Calculated properties

CSi9 (Imm2) by PBEsol => V/N 17.7 Å3/atom
TiNi2P2 (P-3m1) by PBEsol => V/N 13.0 Å3/atom
AgAl7 (Fm-3m) by PET-OMat-S (machine-learned potential) => V/N 16.6 Å3/atom
Fe2Co (I4/mmm) by MACE-MPA-0 (machine-learned potential) => wavenumber of the lowest-lying optical phonon at the Brillouin zone centre (negative if imaginary) 204.3 cm^-1
ordered W0.5Mo0.5Se2 (Cm), P = 6 GPa by GFN1-xTB (tight binding) => wavenumber of the lowest-lying optical phonon at the Brillouin zone centre (negative if imaginary) 90.76 cm^-1
KCuO (Cmcm) by PBEsol (remark: doubtful) => ⟨ε∞⟩ 3.910, static refractive index n(0) averaged over directions 1.977
Rb4HI3 (Cmmm) by MACE-MPA-0 (machine-learned potential) => θD from the mean sound velocity 117.7 K
La2Cd4Zn2GaSn (C222) by LAK (remark: doubtful: it includes the strain energy of another functional's geometry) => formation energy -0.26 eV/atom